Simulation summary

reaction CH3CC* + O* → CH2CC* + OH* on the Ru(0001) surface by rev-vdW-DF2 -> length of the breaking C-H bond in the transition state 1.47 Å, transition-state H–O distance for the bond being formed 1.19 Å, magnitude of the imaginary frequency at the transition state in the rigid-slab approximation 1218 1/cm, q_Bader(ads) at the TS -1.21 e, ZPE correction to the forward barrier -0.13 eV
reaction C2H5* + O* → C2H4* + OH* on the Rh(211) surface by rev-vdW-DF2 -> length of the breaking C-H bond in the transition state 1.42 Å, transition-state H–O distance for the bond being formed 1.44 Å, magnitude of the imaginary frequency at the transition state in the rigid-slab approximation 1322 1/cm, q_Bader(ads) at the TS -0.69 e, ZPE correction to the forward barrier -0.13 eV
dissociation of adsorbed CCHCHCHO into adsorbed CCHCHCO and H on W(110) by rev-vdW-DF2 -> length of the breaking C-H bond in the transition state 1.48 Å, magnitude of the imaginary frequency at the transition state in the rigid-slab approximation 856 1/cm, q_Bader(ads) at the TS -2.07 e, ZPE correction to the forward barrier -0.14 eV
*CH3CH2C → *CH3CHC + *H on theta-CuAl2(001) (Al-terminated) by rev-vdW-DF2 (remark: the surface itself rearranges) -> length of the breaking C-H bond in the transition state 1.81 Å, magnitude of the imaginary frequency at the transition state in the rigid-slab approximation 581 1/cm, q_Bader(ads) at the TS -2.25 e, ZPE correction to the forward barrier -0.19 eV
H transfer from Ir(acac)2* to the Ir(211) surface to give Ir(CH3C(O)CC(CH3)O)(acac)* + H*, acac: acetylacetonate by rev-vdW-DF2 -> length of the breaking C-H bond in the transition state 1.59 Å, magnitude of the imaginary frequency at the transition state in the rigid-slab approximation 919 1/cm, q_Bader(ads) at the TS -0.52 e, ZPE correction to the forward barrier -0.18 eV
CH2CCH2(ads) → CH2CCH(ads) + H(ads) on RhAl(110) with mixed Al/Rh termination by rev-vdW-DF2 -> length of the breaking C-H bond in the transition state 1.62 Å, magnitude of the imaginary frequency at the transition state in the rigid-slab approximation 773 1/cm, q_Bader(ads) at the TS -0.73 e, ZPE correction to the forward barrier -0.16 eV
dissociation of adsorbed HCO into adsorbed CO and an adsorbed H atom on Ni-terminated δ-Ni2Si(100) (axes b < a < c) by rev-vdW-DF2 -> length of the breaking C-H bond in the transition state 1.34 Å, magnitude of the imaginary frequency at the transition state in the rigid-slab approximation 479 1/cm, q_Bader(ads) at the TS -0.27 e, ZPE correction to the forward barrier -0.16 eV
the reaction Ni(CH3CH(CH2)CH3)(tmeda)Cl* → Ni(CH3C(CH2)CH3)(tmeda)Cl* + H* on Al/Ni-terminated NiAl(110), tmeda: tetramethylethylenediamine by rev-vdW-DF2 -> length of the breaking C-H bond in the transition state 1.96 Å, magnitude of the imaginary frequency at the transition state in the rigid-slab approximation 219 1/cm, q_Bader(ads) at the TS -0.18 e, ZPE correction to the forward barrier -0.25 eV
dissociation of adsorbed CH3CH into adsorbed CH3C and H on Mo(111) by rev-vdW-DF2 -> length of the breaking C-H bond in the transition state 1.38 Å, magnitude of the imaginary frequency at the transition state in the rigid-slab approximation 570 1/cm, q_Bader(ads) at the TS -1.02 e, ZPE correction to the forward barrier -0.12 eV
elementary step cyclo[CH2CH2CH2CHCH]* → cyclo[CH2CH2CHCHCH]* + H* over Si-terminated IrSi(011) (lattice parameters b < a < c) by rev-vdW-DF2 -> length of the breaking C-H bond in the transition state 1.31 Å, magnitude of the imaginary frequency at the transition state in the rigid-slab approximation 421 1/cm, q_Bader(ads) at the TS -0.20 e, ZPE correction to the forward barrier -0.17 eV
CH3CHCH_ad → CH3CCH_ad + H_ad on the (010) facet of ScSi terminated by both Sc and Si (axis lengths c < a < b) by rev-vdW-DF2 (remark: the program warned about an electronic state) -> length of the breaking C-H bond in the transition state 1.80 Å, magnitude of the imaginary frequency at the transition state in the rigid-slab approximation 797 1/cm, q_Bader(ads) at the TS -1.25 e, ZPE correction to the forward barrier -0.22 eV
N(CH3)2* decomposition to CH3NCH2* + H* over Mo/N-terminated β-Mo2N(001) by rev-vdW-DF2 -> length of the breaking C-H bond in the transition state 1.48 Å, magnitude of the imaginary frequency at the transition state in the rigid-slab approximation 908 1/cm, q_Bader(ads) at the TS -0.75 e, ZPE correction to the forward barrier -0.17 eV
elementary step cyclo[C(CHCH2)CHCHCHCH]* → cyclo[C(CHCH)CHCHCHCH]* + H* on the Co(0001) surface by rev-vdW-DF2 -> length of the breaking C-H bond in the transition state 1.67 Å, magnitude of the imaginary frequency at the transition state in the rigid-slab approximation 798 1/cm, q_Bader(ads) at the TS -0.92 e, ZPE correction to the forward barrier -0.15 eV
CH2N* dissociation to HCN* and H* on NiSi(010) with mixed Ni/Si termination (indexed with b < a < c) by rev-vdW-DF2 -> length of the breaking C-H bond in the transition state 1.54 Å, magnitude of the imaginary frequency at the transition state in the rigid-slab approximation 526 1/cm, q_Bader(ads) at the TS -1.51 e, ZPE correction to the forward barrier -0.19 eV
reaction Ti(N(CH3)2)2* → Ti(CH3NCH2)(N(CH3)2)* + H* on Si/Ti-terminated C54-TiSi2(131) (axes a < b < c) by rev-vdW-DF2 -> length of the breaking C-H bond in the transition state 1.77 Å, magnitude of the imaginary frequency at the transition state in the rigid-slab approximation 170 1/cm, q_Bader(ads) at the TS -0.21 e, ZPE correction to the forward barrier -0.13 eV
CHOH(ads) → COH(ads) + H(ads) on CoSi2(110) with mixed Co/Si termination by rev-vdW-DF2 -> length of the breaking C-H bond in the transition state 1.63 Å, magnitude of the imaginary frequency at the transition state in the rigid-slab approximation 656 1/cm, q_Bader(ads) at the TS -0.66 e, ZPE correction to the forward barrier -0.13 eV
the reaction CH2CHCH2O* + O* → CH2CHCHO* + OH* on Cu(111) by rev-vdW-DF2 -> length of the breaking C-H bond in the transition state 1.30 Å, transition-state H–O distance for the bond being formed 1.33 Å, magnitude of the imaginary frequency at the transition state in the rigid-slab approximation 1159 1/cm, q_Bader(ads) at the TS -1.35 e, ZPE correction to the forward barrier -0.17 eV
the reaction CH3CH2CH2CH* → CH3CH2CH2C* + H* on Si-terminated Mo3Si(110) by rev-vdW-DF2 -> length of the breaking C-H bond in the transition state 1.78 Å, magnitude of the imaginary frequency at the transition state in the rigid-slab approximation 541 1/cm, q_Bader(ads) at the TS -1.21 e, ZPE correction to the forward barrier -0.14 eV
*CH3CH2CH3 → *CH3CHCH3 + *H on Al3Ti(110) (Al-terminated) by rev-vdW-DF2 -> length of the breaking C-H bond in the transition state 1.65 Å, magnitude of the imaginary frequency at the transition state in the rigid-slab approximation 1165 1/cm, q_Bader(ads) at the TS -0.92 e, ZPE correction to the forward barrier -0.19 eV
decomposition CH2NH* → CHNH* + H* over Si-terminated PtSi(011), indexed with b < a < c by rev-vdW-DF2 -> length of the breaking C-H bond in the transition state 1.55 Å, magnitude of the imaginary frequency at the transition state in the rigid-slab approximation 906 1/cm, q_Bader(ads) at the TS -1.02 e, ZPE correction to the forward barrier -0.13 eV
CH* → C* + H* on Al/Sc-terminated Al3Sc(111) by rev-vdW-DF2 -> length of the breaking C-H bond in the transition state 1.66 Å, magnitude of the imaginary frequency at the transition state in the rigid-slab approximation 1221 1/cm, q_Bader(ads) at the TS -2.68 e, ZPE correction to the forward barrier -0.15 eV